DFT results

## CsHTe (space group P21/m)
DFT (PBEsol) results
remark: doubtful
mean electron mass: 0.66 m_e

## MoReVNbB₄ (space group Amm2), 2/2 superlattice
DFT (r2SCAN) results
density: 9.599 g/cm³
mean distance to the nearest neighbour: 2.053 Å
lattice constant a: 12.26 Å
lattice constant b: 3.152 Å
lattice constant c: 8.403 Å
mean distance from Mo to its 7 nearest neighbours: 2.350 Å

## AlAg₂Sr (space group Cmcm)
mBEEF results
density of states within about 0.4 eV of the Fermi level: 0.490 states/eV per atom

## Y₃PSbAs (space group P4/mmm), 1/1 superlattice
MS1 results
remark: doubtful: it includes the strain energy of another functional's geometry
energy of formation: -1.50 eV/atom

## Mg3ZnS4 (space group P-43m)
evGW@r²SCAN results
median energy of the optical transitions: 9.283 eV

## HfZr₂GeO₈ (space group P-1), 2/2 superlattice
hybrid DFT (HSE06) results
median energy of the optical transitions: 10.44 eV

## MnFe2Si (space group Fm-3m)
rMS-RPBEl results
remark: doubtful: it includes the strain energy of another functional's geometry
energy of formation: -0.34 eV/atom

## Al2Te3 (space group I41md)
DFT (r2SCAN) results
energy of formation: -0.54 eV/atom
expt.: Al2Te3 (phase not stated): formation enthalpy = -78 kcal/mol (298 K, combustion microbomb calorimetry)

## Sn2ZnCdTe4 (space group P3m1), 1 + 1 superlattice
r²SCAN+rVV10 results
calculated band gap: 0.20 eV

## RbCsC₂N₂ (space group Pm), 1/1 superlattice
HSE06+BSE results
binding energy of the lowest direct exciton: 2.567 eV
energy of the lowest bright exciton: 4.530 eV
onset of strong absorption (10 per μm): 4.481 eV
reflectance at 589 nm: 6.464 %
refractive index at 589 nm: 1.682

## NiCuO₂ (space group P-4m2), 2/2 superlattice
DFT (r2SCAN) results
density: 6.296 g/cm³
mean distance to the nearest neighbour: 1.893 Å
lattice constant a: 2.833 Å
lattice constant c: 10.14 Å
mean distance from Cu to its 4 nearest neighbours: 1.927 Å
mean distance from Ni to its 4 nearest neighbours: 1.875 Å

## 3C-SiC (space group F-43m)
AFQMC results
cohesive energy: 6.468 eV/atom
expt.: cohesive energy = 300 kcal/mol (β)

## InCuYTbC (space group Pmmm), 3/3 superlattice
hybrid DFT (HSE06) results
density of states within about 0.4 eV of the Fermi level: 0.508 states/eV per atom
spin polarisation near the Fermi level: 1.22 %
largest spin moment on one atom: 6.032 μB

## InAlAu₂Hf₄ (space group P4/mmm), 1/1 superlattice
PET-OMat-S (machine-learned potential) results
volume: 19.6 Å³/atom

## C15 Cr₂Nb (space group Fd-3m)
hybrid DFT (HSE06) results
calculated band gap: 0.00 eV

## ZrTiMn4 (space group F-43m)
PET-OMat-S (machine-learned potential) results
longitudinal speed of sound in a polycrystal: 5.441 km/s
transverse speed of sound in a polycrystal: 2.324 km/s
elastic Debye temperature: 328.3 K

## Nb2Co (space group I4/mcm)
hybrid DFT (HSE06) results
density of states within about 0.4 eV of the Fermi level: 0.696 states/eV per atom

## CoFeMn₁₀ (space group Cmmm), 1/1 superlattice
DFT (PBEsol) results
remark: doubtful
energy of formation: -0.03 eV/atom

## ordered Mo₁.₅W₁.₅Si (space group R32), 1/1 superlattice
DFT (PBEsol) results
volume: 14.5 Å³/atom

## V₂BiInO₈ (space group I-4), 1/1 superlattice
hybrid DFT (HSE06) results
onset of strong absorption (10 per μm): 3.582 eV
reflectance at 589 nm: 18.24 %
refractive index at 589 nm: 2.491
extinction coefficient at 589 nm: 0.000
refractive index at 193 nm: 2.476
extinction coefficient at 193 nm: 1.043

## VGe2 (space group I4/mmm)
optPBE-vdW results
volume: 15.1 Å³/atom

## ordered ZrIn₀.₅Ga₀.₅ (space group Cmmm)
DFT (r2SCAN) results
density of states within about 0.4 eV of the Fermi level: 0.602 states/eV per atom

## Al₃Cu₂ (space group P-3m1)
OFR2 results
remark: doubtful: it includes the strain energy of another functional's geometry
energy of formation: -0.19 eV/atom

## ZnPd₂Ag₂Sr₂Ge₃ (space group P-4m2), 1/1 superlattice
revTPSS results
density of states within about 0.4 eV of the Fermi level: 0.442 states/eV per atom

## BSe, ultrathin sheet, 2L, θ = 180°, Se atop Se
HISS results
electron affinity: 2.61 eV

## AgCuCe₂O₂S₂ (space group P2₁/m), 2/2 superlattice
MACE-MPA-0 (machine-learned potential) results
bulk modulus: 84 GPa

## Ni2SnTe2, sheet, two layers, turned 180°, Te over Te
HSE06+D3(BJ) results
work function: 5.15 eV

## BaSrAt4 (space group P-3m1), 1 + 1 superlattice
PET-MAD-S 1.6+D3(BJ) (machine-learned potential) results
elastic constant C44: 7.02 GPa
Poisson's ratio (Hill average): 0.311

## RhSrO (space group P4₂/mmc)
SevenNet-l3i5 (machine-learned potential) results
remark: doubtful: it relaxed to a cell whose proportions differ from the given one's by over 8%
shear modulus (Hill average): 28.32 GPa
Young's modulus (Hill average): 75.56 GPa
elastic constant C11: 186.4 GPa
elastic constant C12: 77.30 GPa
elastic constant C13: 36.93 GPa
elastic constant C33: 82.25 GPa

## tetragonal perovskite TiBaO₃
DFT (PBEsol) results
remark: doubtful
hole mass (harmonic mean over directions): 1.182 m_e

## Rh₂TiSi (space group I4/mmm)
vdW-DF-cx results
density of states within about 0.4 eV of the Fermi level: 0.542 states/eV per atom

## Ba₂KCsSb₂ (space group P-3m1), 1/1 superlattice
vdW-DF-C09 results
energy of formation: -0.99 eV/atom